First-principles data

We ran rMS-RPBEl on Ti3InS6 in R-3 and found that its DOS within ~0.4 eV of EF is 0.377 states/eV per atom.
We ran LDA on a neutral tin antisite on the copper site in Ni6AuCu2Sn3 in I4/mmm (24-site supercell) and found that its DOS within ~0.4 eV of EF is 0.536 states/eV per atom.
We ran DD-r2SCANH on GaAlAsSb in P-4m2 and found that its computed widest DOS gap near the Fermi level EF is 1.226 eV and its computed gap between the highest occupied and lowest unoccupied levels is 1.226 eV.
We ran r2SCAN-L on a bismuth dopant on a silicon site in PtSi2 in Pnnm (1-in-16 replacement) and found that its energy of substitution is 0.78 eV.